DFT results

O_i in amorphous InGaZnO4 generated with a cooling rate of 270 K/ps, at a site where it rests at charge 0 as a peroxide ion, with O bonded to Ga at 1.90 Å, Ga at 2.04 Å, and O bonded to In at 2.31 Å, Zn at 2.31 Å, In at 2.63 Å by HISS (remark: a learned potential made the glass; not checked against measurements, and a related check on crystals missed; one site in one model) => (0/2−) CTL below the CBM 1.35 eV, (0/2−) CTL above the VBM 2.01 eV
molybdenum disilicide [I4/mmm], oxygen displaced off-center from the silicon lattice site by PBEsol (remark: not checked against measurements) => ΔE_f relative to the most stable O site (Mo-rich limit set by E_f = 0 for a native defect) 0.00 eV, ΔE_f relative to the most stable O site (Si-rich limit set by E_f = 0 for a native defect) 4.85 eV, formation energy above that of the most favorable O site, for chemical potentials at the middle of their allowed range 0.53 eV
missing oxygen atom in amorphous Ga-Zn oxide with an Ga-to-Zn atomic ratio of 5:1, 174-atom sample no. 2 by r²SCAN (remark: a learned potential made the glass; not checked against measurements; the RPA puts such levels lower in energy) => (+2/0) charge transition level below the conduction band minimum, between the most stable site of each charge state 0.07 eV
uncovered Mo(110) vs. NH2/NH-terminated amorphous Si3N4 (4.3 and 4.3 per nm² respectively), initial uptake of MoCl5 after the inhibitor acetylacetone (enol) (100 Pa; a full layer wherever it stays), precursor at 10 Pa by transition-state theory on rev-vdW-DF2//r2SCAN+rVV10 (no better than guessing on published processes) (remark: this method missed its lab check on sticking probabilities; first steps on ideal surfaces, not a film's selectivity; one patch of a glass that a learned potential made; the limits are for a further step that takes 1 s or no time; the slab has a lower form; this approach missed its lab check on selectivity; uptake on Mo(110) is rough; uptake on Si3N4 may be too high) => lower limit of log_10[R_uptake(Mo(110))/R_uptake(Si3N4)] at 250 °C -7.9, lower limit of log_10[R_uptake(Mo(110))/R_uptake(Si3N4)] at 400 °C -9.7, lower limit of log_10[R_uptake(Mo(110))/R_uptake(Si3N4)] at 550 °C -11.3, upper limit of log10 of the uptake rate on Mo(110) over that on Si3N4 at 250 °C 0.0, upper limit of log10 of the uptake rate on Mo(110) over that on Si3N4 at 400 °C -3.2, upper limit of log10 of the uptake rate on Mo(110) over that on Si3N4 at 550 °C -2.5